{"formula": "K2Na3Ag3Se4", "sg": "Cm", "case": "-1% biaxial strain in the (001) plane", "xc": "PBE", "remark": "doubtful", "directional harmonic mean hole mass ⟨1/mh*⟩⁻¹ [m_0]": 0.863}
{"formula": "MnPd", "sg": "P4/mmm", "xc": "LAK", "remark": "doubtful: it relaxed to a cell whose proportions differ from the given one's by over 8%", "enthalpy of formation [eV/atom]": -0.46}
{"formula": "orthorhombic Mn4Fe4CO", "sg": "No. 47", "xc": "PBEsol", "calculated energy band gap [eV]": 0.00}
{"formula": "monoclinic Lu2TaNbO8", "sg": "No. 3", "xc": "MACE-MPA-0+D3(BJ) (machine-learned potential)", "arithmetic mean of the Voigt and Reuss shear moduli [GPa]": 64.84, "VRH Young's modulus [GPa]": 170.4, "ν (Hill average)": 0.314, "aggregate compressional wave velocity VP [km/s]": 5.209, "isotropic aggregate VS [km/s]": 2.710, "Debye temperature from elastic constants [K]": 396.8}
{"formula": "ZrNBr", "case": "free-standing 2D crystal", "xc": "revPBE", "electron affinity [eV]": 4.53}
{"formula": "orthorhombic Au3Ag3Sb2", "sg": "No. 25", "xc": "PBE", "mean density of states in a window of roughly ±0.2 eV centred on EF [states/eV per atom]": 0.342}
{"formula": "fluorite CdF2", "case": "-3.6% biaxial strain in the (001) plane, other dimensions held", "xc": "PBEsol", "average in-plane stress (σxx + σyy)/2 (tensile > 0) [GPa]": -10.86}
{"formula": "In6AlGaP8", "sg": "Amm2", "xc": "PBE", "remark": "doubtful", "mean density of states in a window of roughly ±0.4 eV centred on EF [states/eV per atom]": 0.429}
{"formula": "trigonal Ti3Ta5C4", "sg": "No. 156", "xc": "PET-OMat-S (machine-learned potential)", "elastic tensor component C44 [GPa]": 15.07, "ν (Hill average)": 0.442, "aggregate compressional wave velocity VP [km/s]": 4.551, "isotropic aggregate VS [km/s]": 1.470, "Debye temperature from elastic constants [K]": 209.1}
{"formula": "Be3Hg2ZnTe6", "sg": "P3m1", "xc": "PBE", "average volume per atom [Å³ per atom]": 28.1}
{"formula": "cubic ordered InAs0.75P0.25", "sg": "No. 215", "case": "+2.4% biaxial strain in the (001) plane, other dimensions held", "xc": "GFN1-xTB (tight binding)", "remark": "without LO-TO splitting", "ω_max(Γ) [cm-1]": 295}
{"formula": "hexagonal Mn3IrAl3Sn", "sg": "No. 187", "case": "-2.4% biaxial strain in the (0001) plane", "xc": "PBE", "magnetic moment [μ_B/atom]": 0.67}
{"formula": "ScBN2", "sg": "P-62m", "xc": "rev-vdW-DF2", "enthalpy of formation [eV/atom]": -0.96}
{"formula": "orthorhombic Ca3CdO4", "sg": "No. 65", "case": "-1.5% uniaxial strain along [100]", "xc": "GW (G₀W₀@PBEsol)", "calculated energy band gap [eV]": 4.23}
{"formula": "tetragonal Sb2Te", "sg": "No. 129", "xc": "PBE+D3", "average volume per atom [Å³ per atom]": 30.4}
{"formula": "tetragonal ScSbO4", "sg": "No. 141", "xc": "WC", "remark": "doubtful: it includes the strain energy of another functional's geometry", "enthalpy of formation [eV/atom]": -2.14}